First-principles data

crystal  symmetry  system  method  remark  result
pyrite-type PdN2  Pa-3  F on the N site, 1 in every 32 substituted  r2SCAN  -  lattice constant a 5.029 Å; mean separation between the doped site and its nearest neighbour (NN) 2.181 Å
ZrPdSi  Pnma  Sn substituting for Pd, 1 in 8  r2SCAN  -  lattice constant a 6.653 Å; unit-cell parameter b 3.929 Å; c 7.684 Å; avg. dopant–NN distance (12 neighbors) 2.919 Å; relative variation of the volume per atom 1.975 %
La10Sn3Sb3  P-62m  -  r2SCAN  -  lattice constant a 9.560 Å; c 6.842 Å
Nb2NiSi2  Immm  -  r2SCAN  -  lattice constant a 3.627 Å; unit-cell parameter b 5.038 Å; c 7.735 Å
InCrO2  R-3m  -  r2SCAN  -  lattice constant a 3.000 Å; c 19.50 Å
MoReS3Te  Pm  -  r²SCAN+rVV10  -  lattice constant a 5.614 Å; unit-cell parameter b 3.229 Å; c 13.19 Å
Ti3MoCu2  P4/mmm  -  r2SCAN  -  lattice constant a 3.166 Å; c 8.859 Å; mass density 6.854 g/cm^3; average distance from each atom to its closest neighbor 2.657 Å; shortest interatomic distance 2.641 Å
MgYSc2Zn4  R-3m  La on the Y site, with 25% lanthanum  r2SCAN  -  lattice constant a 4.704 Å; c 24.55 Å; avg. dopant–NN distance (8 neighbors) 3.067 Å; relative variation of the volume per atom 1.815 %
CrIr3  Pm-3m  In substituting for Cr, 1 in 8  r2SCAN  -  lattice constant a 3.824 Å; avg. dopant–NN distance (12 neighbors) 2.777 Å; relative variation of the volume per atom 1.418 %
Hf2VTe6  P-1  In substituting for V, 1 in 4  rVV10  -  lattice constant a 3.944 Å; unit-cell parameter b 8.268 Å; c 9.182 Å; avg. dopant–NN distance (6 neighbors) 3.023 Å; relative variation of the volume per atom 1.924 %
RuAl2  Fddd  Pt on the Al site, 1 in every 16 substituted  r2SCAN  -  lattice constant a 4.711 Å; unit-cell parameter b 7.964 Å; c 8.865 Å; avg. dopant–NN distance (10 neighbors) 2.661 Å; relative variation of the volume per atom 0.832 %
Nb6WRh  Pm-3  -  r2SCAN  -  lattice constant a 5.181 Å
Cu2HgSnS2Se2  C2  P on the S site, 1 in every 8 substituted  r2SCAN  -  lattice constant a 12.58 Å; unit-cell parameter b 5.703 Å; c 5.712 Å; avg. dopant–NN distance (4 neighbors) 2.345 Å; relative variation of the volume per atom -0.133 %
CrRh3  Pm-3m  Cd on the Rh site, 1 in every 24 substituted  r2SCAN  doubtful  lattice constant a 3.802 Å; avg. dopant–NN distance (12 neighbors) 2.748 Å; relative variation of the volume per atom 1.350 %
CoPd  P-6m2  Ni on the Pd site (site 1 of 2), with 25% nickel  PBEsol  -  lattice constant a 2.609 Å; c 16.56 Å; avg. dopant–NN distance (12 neighbors) 2.563 Å
Mn3Si  Fm-3m  Pd substituting for Si, 1 in 8  r2SCAN  -  lattice constant a 5.980 Å; avg. dopant–NN distance (8 neighbors) 2.664 Å; relative variation of the volume per atom 23.65 %